First-principles data

crystal	case	theory	remark	result
missing O atom with N added, near the boundary of amorphous SiO2 on amorphous InGaZnO4 (model 2)	depth in a-SiO2 = 0.5 Å, relative to interface 2	DFT-HSE06	one site in one model; includes a wider rearrangement of the stack; this method missed its lab check	(+3/+2) charge transition level above the a-InGaZnO4 VBM 1.53 eV; (0/-1) charge transition level above the a-InGaZnO4 VBM 2.20 eV
interstitial O near the interface of amorphous Al2O3 on amorphous InGaZnO4	5.0 Å into the amorphous Al2O3 from interface 2, bonded to 2 Al + 1 O at charge 0, bonded to 3 Al at charge -2	HISS	one site in one model; a metastable level in HSE06; not converged with the cell's size; the same calculation in HSE06 missed its lab check	(0/-1) charge transition level above the a-InGaZnO4 VBM 3.09 eV; (-1/-2) charge transition level above the a-InGaZnO4 VBM 2.31 eV